Computed values

When the (110) surface plane of cubic CdF$_2$ (5.6-Å-thick slab) is calculated with optB86b-vdW (remark: doubtful: it includes the strain energy of another functional's geometry), the surface energy σ is 0.72 J m⁻².

We ran PET-MAD-S 1.6 (machine-learned potential) on the (11$\bar{2}$0) surface plane of PtRh (space group R$\bar{3}$m) (8.2-Å-thick slab) and found that its surface energy σ is 2.36 J m⁻².

We ran PBEsol on the (10-10) surface of wurtzite AlN (space group P63mc) (8.1 Å film) and found that its surface energy σ is 2.29 J m⁻².

We ran PBE on the (11$\bar{2}$0) surface plane of trigonal LiNbO$_3$ (7.7-Å-thick slab) (remark: doubtful: it includes the strain energy of another functional's geometry) and found that its surface energy σ is 1.03 J m⁻².

When the (100) surface of In2S2Se (space group C2) (19.8 Å film) is calculated with r2SCAN+D3(BJ) (remark: doubtful: it includes the strain energy of another functional's geometry), the surface energy σ is 0.52 J m⁻².

We ran PBEsol on the (10$\bar{1}$0) surface plane of wurtzite HgS (10.8-Å-thick slab) and found that its surface energy σ is 0.21 J m⁻².

We ran r2SCAN on the (001) surface plane of rock-salt InP (space group Fm$\bar{3}$m) (16.4-Å-thick slab) and found that its surface energy σ is 0.47 J m⁻². In the lab, InP (F-43m) shows a surface energy of 0.86 J/m² (single crystal, (110) face, indentation bend fracture).

We ran PBEsol on the (010) surface of TiNiS2 (space group Imm2) (5.6 Å film) and found that its surface energy σ is 1.91 J m⁻².